Compound & Space group & System & Functional & Remark & Result \\
\hline
La3FeGa3Ge2 & P-62m & - & N12 & - & density of states within about 0.2 eV of the Fermi energy 0.581 states/eV per atom \\
TaNbNi2Al4 & #8 & (010) facet, 5.6 Å slab & BEEF-vdW & doubtful: it includes the strain energy of another functional's geometry & surface energy per unit area 1.99 J/m2 \\
VTaC2 & - & (100) slab, thickness ~13 Å, Cr replacing the outermost V atoms & r2SCAN & doubtful & density of states within about 0.2 eV of the Fermi energy 0.363 states/eV per atom; near-E_F spin polarization 24.03 %; maximum site-projected spin moment 1.967 μ_B \\
Sc4BiSe3 & #47 & neutral selenium vacancy (V(Se)) (site 1 of 2), 32-atom host supercell & r2SCAN & - & average outward relaxation of the first-neighbor shell around the defect 0.006 angstrom; maximum atomic displacement in the host lattice 0.075 angstrom \\
VMnFeAl & #216 & - & r2SCAN & doubtful & density of states within about 0.4 eV of the Fermi energy 0.587 states/eV per atom; near-E_F spin polarization -87.88 %; maximum site-projected spin moment 1.465 μ_B \\
Cd2HgSSe2 & P3m1 & - & TASK & - & harmonic average of the effective mass of holes over crystal directions 0.245 m_0 \\
KAsF6 (potassium hexafluoroarsenate(V)) & #166 & (11-20) facet, 15.0 Å slab & r2SCAN & - & IP 10.02 eV \\
Bi2Sb2STe5 & P2/m & - & rev-vdW-DF2 & - & mean atomic volume 32.2 Å^3/atom \\
CsTiSe2 & #15 & - & r2SCAN+rVV10 & - & mean atomic volume 34.4 Å^3/atom \\
KNi2Te2 & #69 & - & HSE06 & doubtful: it relaxed to a cell whose proportions differ from the given one's by over 8% & density of states within about 0.4 eV of the Fermi energy 0.607 states/eV per atom \\
HfCu2In & - & (110) slab, ~9 Å thick & r2SCAN & - & density of states within about 0.2 eV of the Fermi energy 0.418 states/eV per atom \\
Al5As3Se3 & #6 & neutral hydrogen interstitial (H(i)), 33-atom host supercell & r2SCAN & - & maximum atomic displacement in the host lattice 0.172 angstrom \\